Crystal; Symmetry; Method; K_0 [GPa]
CsHgInBr₆; P312; GGA-PBEsol; 13
Cd₂HgS₂Te; Imm2; PET-OMat-S (machine-learned potential); 45
Cs₂RbI₃; P3̄m1; GGA-PBEsol; 10
Ca₃CuAl₃Si₂; P6̄2m; GGA-PBEsol; 69
Ta₄NbVN₆; P6̄; MACE-MPA-0 (machine-learned potential); 244
AlBNP; Pmc2₁; PET-OMAD-S (machine-learned potential); 160
BeGePAs; Cc; PET-OMAD-S+D3(BJ) (machine-learned potential); 84
Zr2BTe; R-3m; GGA-PBEsol; 124
Cd2AsAt; I-42d; GGA-PBEsol; 34
YGaN2; R3m; PET-OMat-S (machine-learned potential); 119
CdIn₂GeSb₂As₂; Fmm2; r²SCAN; 51
Mg₂Ge₄Te₂SSe₃; Cm; GGA-PBEsol; 45
Cd2SnSiP4; I-4; PET-OMat-S (machine-learned potential); 63
Mg₂HgSTe₂; Imm2; MACE-MPA-0 (machine-learned potential); 37
TaAgGa; P4/nmm; PET-MAD-S 1.6 (machine-learned potential); 121
ScAsS₂; P1; GGA-PBEsol; 38